Simulation summary

Formula, Space group, Case, Theory, "Proportion of states on the magnetic ions at the poorer edge of the DMFT band gap, defined as 0 if the gap is absent or set by a broad band [%]"
MnTiP, #62, "double counting: fixed, bands: pbesol, kelvin: 600", PBEsol+DMFT at 600 K with a fixed double counting, 0.00
Fe8Ge, #139, -, PBEsol+DMFT at 600 K with a fixed double counting, 0.00